crystal & symmetry & system & functional & remark & result \\
\hline
Ni₄MnCu₃ & I4/mmm, #139 & substitutional Pd impurity at the Cu site (next to 4 Cu and 8 Ni), with 16.7% palladium & r2SCAN meta-GGA & doubtful & D(E) averaged from about 0.4 eV below to about 0.4 eV above E_F 0.748 states/eV per atom; spin polarisation in the vicinity of the Fermi level -51.27 % \\
Hf₈N₅ & P4̄m2, #115 & neutral vacant N site (site 1 of 4), 26-atom supercell & r2SCAN meta-GGA & - & D(E) averaged from about 0.4 eV below to about 0.4 eV above E_F 0.492 states/eV per atom \\
LiFeP & P4/nmm, #129 & neutral Li on the Fe site, 24-atom supercell & DFT (PBE) & doubtful: the average over energy may be far from the value at the Fermi level itself, and can even change the other way & D(E) averaged from about 0.4 eV below to about 0.4 eV above E_F 0.467 states/eV per atom \\
Pt₂GeSi & Pm, #6 & substitutional Sb impurity at the Ge site (site 4 of 4), substitution level 1/8 & DFT-LDA & - & D(E) averaged from about 0.4 eV below to about 0.4 eV above E_F 0.305 states/eV per atom \\
IrPt & R3̄m, #166 & neutral vacant Pt site, 32-atom supercell & r2SCAN meta-GGA & - & D(E) averaged from about 0.4 eV below to about 0.4 eV above E_F 1.228 states/eV per atom \\
WSnSe₄ & Imma, #74 & - & r2SCAN meta-GGA & - & D(E) averaged from about 0.4 eV below to about 0.4 eV above E_F 0.407 states/eV per atom \\
Ge₂Si₅C & Pmm2, #25 & neutral vacant Si site (site 3 of 3), 32-atom supercell & PBE+D3(BJ) & - & D(E) averaged from about 0.4 eV below to about 0.4 eV above E_F 0.188 states/eV per atom \\
Si₃GeSn₂ & P3m1, #156 & neutral vacant Ge site, 24-atom supercell & DFT (PBEsol) & doubtful & D(E) averaged from about 0.4 eV below to about 0.4 eV above E_F 0.280 states/eV per atom \\